{"compound": "(2×2) reconstruction of clean GaAs(111)B", "system": "reaction PH2C(CH3)3(g) → PHC(CH3)3* + H* (dissociative adsorption) at two atoms of one trimer (bare As and bare As), 1.66 nm² slab cell", "method": "transition-state theory on HSE06-D3(BJ)//r2SCAN+rVV10", "remark": "r2SCAN+rVV10 missed its lab check on barriers", "log10 of the rate constant in s⁻¹ from the adsorbed state at 400 °C": -4.6, "log10 of the rate constant in s⁻¹ from the adsorbed state at 550 °C": -1.3, "log10 of the rate constant in s⁻¹ from the adsorbed state at 700 °C": 0.9}
{"compound": "solvated intermediate in oxidation of the Ge-Si bond of cluster GeH(SiH₃)(OH)-SiH₃ (SiGe model) by ClO⁻ in aqueous solution", "system": "3 further explicit waters, etchant at 1 mol/L, multistep oxidation; at this point: with the bond whole", "method": "ωB97M-V/SMD//B3LYP-D4", "Wiberg bond order (WBO) of the germanium–silicon bond to the leaving group": 0.88, "partial charge on the central Ge from IAO population analysis [e]": 0.41, "q_IAO(leaving Si) [e]": 0.56}
{"compound": "dissociation step *CCF → *CF + *C on the (100) facet of Ir", "method": "r2SCAN+rVV10//rev-vdW-DF2", "remark": "not checked against measurements", "ΔE_rxn (species adsorbed separately) [eV]": -0.94}
{"compound": "atomic B on the TiN(100) surface", "system": "1.4 × 10¹⁴ B atoms/cm², lowest-energy position", "method": "rev-vdW-DF2", "remark": "this method missed its lab check on pure metals", "B adsorbate formation energy relative to BH₃(g) less 3/2 H₂(g) (negative means exothermic) [eV]": 0.64}
{"compound": "α-cristobalite SiO2(101) with 4.9 single silanols per nm²", "system": "band of the rock of CH3 bonded to C (mixed with the C-C stretch of CH3 bonded to C; 2 modes per cell) at the reacting site before the step O-Ru(EtCp)* + N2H4 → O-Ru(NHNH2)* + EtCpH (earlier: Ru(EtCp)(dmpd) binds at O-H and loses dmpd as Hdmpd; dmpd = 2,4-dimethylpentadienyl), 1.6 nm² cell", "method": "rev-vdW-DF2", "remark": "not checked against measurements", "out-of-plane IR intensity per cell [km/mol]": 2.6}
{"compound": "w-aluminium nitride", "system": "complex of an aluminum vacancy and scandium on the aluminum site, ground-state structure at each charge state q", "method": "r²SCAN", "remark": "not checked against measurements", "relaxation volume (charge state -3, electron reservoir at the VBM) [Å^3]": 12.0, "relaxation volume ΔV_rel of the -3 charge state, Fermi energy at the conduction band edge [Å^3]": -8.3, "biaxial strain coefficient of the formation energy ((001) plane, tensile strain positive) in charge state -3, Fermi energy at the valence-band maximum [meV/%]": -756, "dE_f/dε for uniaxial stress ∥ [100] (ε > 0 in tension, q = -3, E_F = E_VBM, min. over orientations) [meV/%]": -287, "maximum strain derivative of the defect formation energy over orientations, uniaxial tension along [100], charge state -3, Fermi level at the VBM [meV/%]": -261}
{"compound": "β-Ga2O3", "space_group": "C2/m", "system": "Cl on O's site next to Zn on Ga's site, charge 0, on the O site with 3 Ga at 1.84 to 1.94 Å and the Ga site with 4 O at 1.84 to 1.87 Å", "method": "r²SCAN", "remark": "such values missed their lab check", "initial-state O 1s core-level binding energy shift relative to the pristine crystal, averaged over 2 atoms at 2.3 Å from the defect center (lower value of 2 inequivalent site types at that distance) [eV]": -0.55, "O 1s BE shift vs. defect-free bulk in the initial-state approximation (single atom 2.3 Å from the defect centre, higher-valued of 2 environments at this distance) [eV]": -0.35, "initial-state O 1s core-level binding-energy shift relative to the perfect crystal, averaged over 2 atoms 3.1 Å from the defect center [eV]": -0.10, "initial-state O 1s core-level binding-energy shift relative to the perfect crystal, averaged over 2 atoms 3.3 Å from the defect center [eV]": 0.21, "O 1s E_B(defective) − E_B(pristine) in the initial-state picture for an atom 3.8 Å from the defect centre [eV]": 0.31, "initial-state O 1s core-level binding energy shift relative to pristine bulk for an atom 3.9 Å from the defect center (3rd highest value among 3 inequivalent site types at that distance) [eV]": -0.08}
{"compound": "WO₃ (amorphous)", "system": "reaction W-O + HBr → W-Br + H-O of one molecule with one W-O bond, attack on W bonded to 5 O, cleaving one typical 1.91 Å bond to O that bridges 2 W at 108°", "method": "r2SCAN on r2SCAN+rVV10 geometries", "remark": "barely checked against measurements; a learned potential made the glass; its cells are open ones, with large voids; probably about 0.2 eV too low, to judge by coupled cluster on molecules; the search is unsure in glasses with a metal; the attacked bond doesn't fully break", "energy of the activated complex relative to the free gas and the bare glass [eV]": 0.46, "barrier to reaction from the molecule's energetically most favourable state beside the bond [eV]": 0.78}
{"compound": "O vacancy with added H and F near the interface of orthorhombic Hf0.5Zr0.5O2(100) on amorphous SiO2", "system": "located 0.3 Å inside the orthorhombic Hf₀.₅Zr₀.₅O₂ layer from interface 1", "method": "r²SCAN", "remark": "one site in one model; shallow levels aren't counted", "stable charge state (E_F at VBM of orthorhombic Hf₀.₅Zr₀.₅O₂) [e]": 2, "lowest-energy charge state with the Fermi level at the conduction-band minimum of orthorhombic Hf₀.₅Zr₀.₅O₂ [e]": -2}
{"compound": "amorphous In-Zn-O with In:Zn = 2:1", "system": "O atom (bonded to 3 In and 1 Zn at 2.09 to 2.20 Å), quenched structure 6, no defects", "method": "r²SCAN", "remark": "such values missed their lab check; a learned potential made the glass", "¹⁷O QCC (C_Q) [MHz]": 3.10, "EFG tensor asymmetry": 0.77}
{"compound": "hydroxyl-covered m-HfO₂(-111) with terminal OH at 2.3/nm², bridging OH at 2.3/nm² and H₂O at 2.3/nm²", "system": "C atom (bonded to 3 H and C; one of 2 alike) of intact adsorbed iPrOH, adsorbed at a surface density of 0.76 × 10¹⁴ per cm²", "method": "PBEsol ΔSCF on r2SCAN+rVV10 geometries", "remark": "not checked against measurements", "core-level C 1s binding-energy shift relative to C bonded to 3 H and C in gaseous iPrOH, a mean over 2 such atoms [eV]": -0.50}
{"compound": "(100) ScF₃ at the fivefold site", "system": "reaction Sc(OH)* + F* + H2O(g) → Sc(OH)2* + HF(g) at a top Sc atom (originally bonded to 5 F), lateral cell area of 1.62 nm²", "method": "RPBE//r2SCAN+rVV10", "remark": "not checked against measurements; includes a rearrangement of the surface", "ligand uptake energy (negative = exothermic) [eV]": 0.66}